compound	space group	system	method	remark	ω_max(Γ) [cm^-1]
AuF6Zr	No. 2	-	HSE06+D3(BJ)	without LO-TO splitting	620
PtAg2Cu3	P2/m	on the lattice of NiAg2Cu3	SevenNet-l3i5 (machine-learned potential)	without LO-TO splitting	248
Ag2HfLiNaS4	No. 111	(001) plane strained biaxially by -2%	DFT (PBEsol)	without LO-TO splitting	418
C2Pb5Si	No. 160	-	DFT (PBEsol)	without LO-TO splitting	500
Cd2Cu2MgSr	No. 164	-	HSE12s	without LO-TO splitting	199
BClMg2N2	No. 15	-	DFT (PBEsol)	without LO-TO splitting	1739
AgAu2Zn	No. 123	external pressure of 9 GPa	DFT (PBEsol)	without LO-TO splitting	203
hcp Fe	P63/mmc	-	PET-OMat-S (machine-learned potential)	without LO-TO splitting	294
Cd3MgSe4	No. 121	-	hybrid DFT (HSE06)	without LO-TO splitting	276
Cu2Mg3Pt	No. 123	-	MACE-MPA-0 (machine-learned potential)	without LO-TO splitting	275
Ag2CdS4Sn	No. 6	-	GAM	without LO-TO splitting	342
Sr3AsBr3	Pm-3m	-	HISS	without LO-TO splitting	153